First-principles data

With DD-r2SCAN, we obtain for a defect pair of F replacing O and a vacant O site in ferroelectric orthorhombic HfO₂ (charge-state-specific ground-state geometry) (remark: not checked against measurements) a relaxation volume (charge 0) of -0.8 Å³.
Calculations on the initial uptake of tetrakis(dimethylamido)hafnium after the inhibitor 3-hexyne (100 Pa; a full layer wherever it stays) on bare W(110) versus amorphous Si3N4 with 4.3 NH2 and 4.3 NH per nm² (precursor at 10 Pa) with transition-state theory on r2SCAN+rVV10 (no better than guessing on published processes) (remark: this method missed its lab check on sticking probabilities; first steps on ideal surfaces, not a film's selectivity; one patch of a glass that a learned potential made; the slab has a lower form; this approach missed its lab check on selectivity; uptake on W(110) is rough) yield a log10 of the uptake rate on W(110) over that on Si3N4 (150 °C) of -21.3, a log10 of the uptake rate on W(110) over that on Si3N4 (250 °C) of -17.6 and a log10 of the uptake rate on W(110) over that on Si3N4 (350 °C) of -14.9.
Calculations on an O atom (bonded to 2 Ga and 2 Zn; 3.14 Å from the defect) at an O vacancy (charge 0; the missing O was bonded to 1 In and 3 Ga; nearest metals Ga at 1.8 Å, Ga at 2.3 Å, Ga at 2.3 Å, In at 2.4 Å and Ga at 3.6 Å) in non-crystalline InGaZnO₄ with r2SCAN meta-GGA (remark: not checked against measurements; a learned potential made the glass; it may ionize in a larger cell; with the core hole its sign may differ) yield an initial-state O 1s binding-energy shift (relative to its element's mean in the defect-free film) of 0.28 eV and an initial-state O 1s binding-energy shift (relative to the same atom without the defect) of 0.03 eV.
With HSE06 on r2SCAN geometries, we obtain for an O atom (bonded to 1 Ga and 2 Zn; 2.93 Å from the defect) at interstitial H (charge -1; as a hydroxyl; nearest metals Ga at 2.4 Å, Zn at 2.5 Å, Zn at 2.5 Å, Zn at 2.6 Å and Zn at 3.0 Å) in amorphous ternary oxide containing gallium and zinc in a mole ratio of 1 to 5 (remark: such values missed their lab check; a learned potential made the glass; it may ionize in a larger cell; metals trap two of the electrons, and in HSE06 such forms are almost never as stable as charge +1; includes a lasting rearrangement of the glass) a quadrupole coupling C_Q of ¹⁷O of 4.08 MHz.
With PBE0-D3(BJ), we obtain for the gas-phase reaction SiF3(NHEt) → SiHF3 + HN=CHMe a magnitude of the transition state's imaginary frequency of 666 cm-1, a C-H distance in the transition state (breaking bond) of 1.874 Å, a Si-N distance in the transition state (breaking bond) of 1.822 Å and a Si-H distance in the transition state (forming bond) of 1.634 Å.
Calculations on a free-standing (100) film of 6 cation layers cut from rutile (P42/mnm) SnO2 (at +2% biaxial strain, bare) with r2SCAN+rVV10 (remark: not checked against measurements; the k-mesh can miss a band edge) yield an ionisation energy (mean of both faces) of 8.32 eV, an electron affinity (mean of both faces) of 6.46 eV and a theoretical band gap (counting any surface states) of 1.9 eV.
Calculations on an O atom (bonded to 2 In and 2 Zn; 3.01 Å from the defect) at an O vacancy holding two H (charge 0; as two H on metals; the missing O was bonded to 1 In, 1 Ga and 1 Zn; nearest metals Zn at 1.9 Å, Ga at 1.9 Å, In at 2.3 Å, Zn at 3.4 Å and Zn at 3.5 Å) in In-Ga-Zn oxide (amorphous, 5:1:6 metal atomic ratio) with r2SCAN meta-GGA (remark: such values missed their lab check; a learned potential made the glass) yield a quadrupole coupling C_Q of ¹⁷O of 3.11 MHz and a field-gradient asymmetry η of 0.69.
Calculations on gaseous TiCl3(acac) (name: (acetylacetonato)trichlorotitanium) with ωB97X-D3(BJ) yield a zero-point energy of 3.218 eV.
With rev-vdW-DF2 + harmonic transition-state theory, we obtain for inward transport of oxygen atoms at the (110)-oriented tungsten surface (1.8 O atoms/nm², from its most stable site on the surface to that 2.15 to 4.3 Å deep) a log10 of the rate constant in s⁻¹ (200 °C) of -44.5, a log10 of the rate constant in s⁻¹ (300 °C) of -34.5 and a log10 of the rate constant in s⁻¹ (400 °C) of -27.5.
Calculations on [VO₂(OH)₂]⁻ + C₆H₆O₂ = [VO₂(C₆H₅O₂)(OH)]⁻ + H₂O (aqueous) (ligand, in any protonation state: catecholate) with r2SCAN-D4/SMD//B3LYP-D4 with 12 explicit outer waters (remark: not checked against measurements, and ωB97M-V/SMD's mean absolute error on binding constants is 1.8 log units) yield a log10 of the equilibrium constant at 25 °C of -0.6.
Calculations on Liᵢ diffusion in diamond-cubic Ge (space group Fd3̄m) (path: the lowest for long-range travel, charge +1) with r2SCAN meta-GGA (remark: this method missed its lab check) yield a migration barrier at a hydrostatic volume change of -1.5% of 0.486 eV, a migration barrier at a hydrostatic volume change of +1.5% of 0.446 eV, a migration barrier at -2% biaxial strain in the (001) plane in the most favourable orientation of 0.501 eV, a migration barrier at +2% biaxial strain in the (001) plane in the most favourable orientation of 0.431 eV, a migration barrier at -1% strain under uniaxial stress along [110] in the most favourable orientation of 0.465 eV and a migration barrier at +1% strain under uniaxial stress along [110] in the most favourable orientation of 0.449 eV.
Calculations on the reaction BH3(g) → BH2* + H* (dissociative adsorption; BH2 goes to the B atom and H to the Ge atom) at the two atoms of one dimer (bare Ge and bare B) on bare Ge(001)-2×1 surface (in-plane supercell area 2.56 nm²) with r2SCAN+rVV10 yield a zero-point correction to the adsorption energy before reaction of 0.13 eV and a zero-point correction to the reaction energy (from the separated reactants to the product) of 0.06 eV.
Calculations on an O atom (bonded to 2 In, 1 Ga and 1 Zn; to 2 In, 2 Ga and 1 Zn without the defect; 2.37 Å from the defect) at an O vacancy (charge +2; the missing O was bonded to 2 In and 1 Ga; nearest metals In at 2.3 Å, In at 2.3 Å, Ga at 2.4 Å, Zn at 2.6 Å and Zn at 3.4 Å) in In-Ga-Zn oxide (amorphous, 4:2:3 metal atomic ratio) with HSE06 on r2SCAN geometries (remark: such values missed their lab check; a learned potential made the glass) yield a quadrupole coupling C_Q of ¹⁷O of -3.25 MHz.
Calculations on the band of the bend of SiH bonded to two Si (the higher in wavenumber of 2 such; one mode per cell) at the reacting site after the step Cl* + H* → HCl(g) (with both atoms from the first of two neighbouring top atoms that aren't dimerised (SiH-Cl and SiH-H); each site atom also has an outer H) on Si(001)-2×1 with all other surface sites capped by H (2.4 nm² per periodic cell) with DFT (PBEsol) (remark: not checked against measurements; the product may have lower forms) yield an infrared intensity (per cell, field normal to the surface) of 0.0 km/mol.
With transition-state theory on rev-vdW-DF2, we obtain for a single F adatom on clean tetragonal W₂N(001) (β-Mo₂N structure) (remark: the same calculation in r2SCAN+rVV10 missed its lab check on barriers; the surface is metastable, as it has a lower form) a rate per path of hopping in the easiest direction (25 °C) of 110 s⁻¹, a rate per path of hopping in the easiest direction (100 °C) of 15000 s⁻¹, a rate per path of hopping in the easiest direction (250 °C) of 3.9e+06 s⁻¹ and a rate per path of hopping in the easiest direction (400 °C) of 8.7e+07 s⁻¹.
Calculations on the reaction C3H9OSi* + H2 → C3H10OSi + H* at a full inhibitor layer of (dimethylamino)trimethylsilane (bound by SiMe3(NMe2) + H* → SiC3H9* + C2H7N; 2.7 per nm²) on amorphous MoO3 with 4.1 OH per nm² (a model of molybdenum's native oxide) (1.46 nm² cell, gas at 10 Pa) with transition-state theory on r2SCAN+rVV10 (remark: this method missed its lab check on layers' densities and losses; a higher saddle may lie on the way; one patch of a glass that a learned potential made; the loss may only thin the layer) yield a log10 of the net rate per site in s⁻¹, ignoring competing reactions (150 °C) of -13.6, a log10 of the net rate per site in s⁻¹, ignoring competing reactions (250 °C) of -10.5, a log10 of the net rate per site in s⁻¹, ignoring competing reactions (350 °C) of -8.4 and a log10 of the net rate per site in s⁻¹, ignoring competing reactions (450 °C) of -6.9.
With r2SCAN with HSE06 band edges, we obtain for Gd replacing Si in 4H-CSi (space group P6₃mc) (Wyckoff 2a site, 4-fold coordinated by C, mean neighbour distance 1.88 Å) (remark: the host's gap may be too narrow; this method missed its lab check; 4f levels left out) a transition level above valence band (+1/0) of 0.51 eV, a transition level below conduction band (+1/0) of 2.62 eV, a transition level above valence band (0/-1) of 1.00 eV and a transition level below conduction band (0/-1) of 2.14 eV.
Calculations on BuOH adsorbed on amorphous Si3N4 with 4.3 NH2 and 4.3 NH per nm² (associative (non-dissociative) adsorption at 0.86 nm⁻²) with rev-vdW-DF2//r2SCAN+rVV10 (remark: not checked against measurements; one small patch, and a learned potential made the glass; the surface is metastable, as it has a lower form) yield an adsorption energy (negative if bound) of -0.93 eV.
Calculations on polar orthorhombic (Pca21) ZrO₂ with Mg on 3.12% of the cation sites and compensating vacancies on 1.56% of the O sites ((001) film, biaxial strain ε = +3%, one Zr₃₁MgO₆₃ quasirandom cell, lowest-lying unconstrained +P to −P path found, 32 f.u.) with DFT-LDA (remark: not checked against measurements; the path passes a structure below both polar states; its saddle is one of uniform reversal) yield a switching barrier of 11.5 meV per formula unit.
Calculations on the elementary step MoO(HCl)NCl* → MoONCl* + HCl* on the Mo/N termination of β-Mo₂N(001) with harmonic transition-state theory on r2SCAN+rVV10//rev-vdW-DF2 (remark: the same calculation in rev-vdW-DF2 missed its lab check on barriers) yield a log10 of the backward rate constant in s⁻¹ (300 °C, per site at unit coverages) of 7.6.
Calculations on Cu₂O₅Sr₂ (space group Pbam) (r2SCAN-relaxed structure, c < a < b) with LAK + Boltzmann transport with a constant relaxation time (remark: the same calculation in r2SCAN missed its lab check on Hall coefficients for a constant mean free path; it has a gap, or nearly one, in some functional, so may be no metal; the mean Hall coefficient's sign depends on the scattering that is assumed; so anisotropic that a polycrystal's value can lie far from the mean) yield an ordinary weak-field Hall coefficient at 295 K (negative if electron-like) (field along a) of -61.4 ×10⁻¹⁰ m³/C, an ordinary weak-field Hall coefficient at 295 K (negative if electron-like) (field along b) of -34.8 ×10⁻¹⁰ m³/C, an ordinary weak-field Hall coefficient at 295 K (negative if electron-like) (field along c) of 50.5 ×10⁻¹⁰ m³/C and an ordinary weak-field Hall coefficient at 295 K (negative if electron-like) (averaged over directions) of -15.2 ×10⁻¹⁰ m³/C.
With PBEsol on HSE06 geometries, we obtain for a defect pair of As replacing Si and a native O interstitial in α-quartz O₂Si (q = 0, S = 1/2, approximately C1 symmetry) a net spin on all the As atoms of -0.02 electrons, a net spin on all the O atoms of 1.02 electrons and a net spin on all the Si atoms of 0.00 electrons.
Calculations on a near-interface Si dangling bond (three Si–C back bonds) in polar-face 4H-SiC/SiO₂ after O addition (4H-SiC(0001) Si-face/SiO₂, interface no. 1, 0.8 Å on the semiconductor side) with HSE06 hybrid DFT (remark: one site in one model; a lower structure may be missing; the passivant also bonds to other atoms; the defect moves or rebonds away from this site; this method missed its lab check) yield a transition level above valence band of 4H-SiC (+1/-1) of 0.58 eV.
With DFT (PBEsol), we obtain for Lu/Ta-codoped Hf₀.₅Zr₀.₅O₂ in the antipolar Pbca phase, 6.25 cation% Lu and 6.25 cation% Ta (fully relaxed Hf₁₄Zr₁₄Lu₂Ta₂O₆₄ supercell, one special quasi-random structure) (remark: not checked against measurements) a shortest edge of the pseudocubic cell of 5.008 Å, a middle edge of the pseudocubic cell of 5.063 Å and a longest edge of the pseudocubic cell of 5.232 Å.